amorphous InGaZnO4, reaction In-O + HF → In-F + H-O of one molecule with one In-O bond, at one 2.1 Å bond picked for a low product, with the attacked In bonded to 5 O, and the leaving O to 2 In and 2 Zn at angles of 101°, 119° and 128° to the bond by r²SCAN+rVV10 (remark: this method missed its lab check on reaction energies; a learned potential made the glass; the search is unsure in glasses with a metal; the molecule falls apart with no barrier; the attacked bond doesn't fully break) -> reaction free energy (25 °C, 1 bar of each gas) -0.81 eV, reaction free energy (400 °C, 1 bar of each gas) -0.23 eV, reaction free energy (900 °C, 1 bar of each gas) 0.52 eV
amorphous phase of Hf2Si2O5N2, reaction Hf-O + H2 → Hf-H + H-O of one molecule with one Hf-O bond, at one 1.96 Å bond picked for a low transition state, with the attacked Hf bonded to 4 O and 2 N, and the leaving O to 1 Si and 1 Hf at an angle of 131° to the bond by r²SCAN+rVV10 (remark: this method missed its lab check on reaction energies; a learned potential made the glass; other bonds change too; the search is unsure in glasses with a metal; the attacked bond doesn't fully break) -> reaction free energy (25 °C, 1 bar of each gas) 1.33 eV, reaction free energy (400 °C, 1 bar of each gas) 1.83 eV, reaction free energy (900 °C, 1 bar of each gas) 2.51 eV
a-SiOCN (11 at.% H, Si40O40N18C10H14 supercell), reaction Si-N + H2S → Si-SH + H-N of one molecule with one Si-N bond, at one 1.74 Å bond picked as typical, with the attacked Si bonded to 2 O and 2 N, and the leaving N to 3 Si at angles of 107° and 124° to the bond by r²SCAN+rVV10 (remark: this method missed its lab check on reaction energies; the glass is a bond-switching model) -> reaction free energy (25 °C, 1 bar of each gas) 2.48 eV, reaction free energy (400 °C, 1 bar of each gas) 3.14 eV, reaction free energy (900 °C, 1 bar of each gas) 3.99 eV
H-free amorphous silicon oxycarbide with 9 at.% C (Si42C10O64 model), reaction Si-C + CH3OH → Si-OCH3 + H-C of one molecule with one Si-C bond, at one 1.95 Å bond picked as typical, with the attacked Si bonded to 2 O and 2 C, and the leaving C to 4 Si at angles of 96°, 103° and 127° to the bond by r²SCAN+rVV10 (remark: this method missed its lab check on reaction energies; the glass is a bond-switching model) -> reaction free energy (25 °C, 1 bar of each gas) 1.45 eV, reaction free energy (400 °C, 1 bar of each gas) 2.24 eV, reaction free energy (900 °C, 1 bar of each gas) 3.25 eV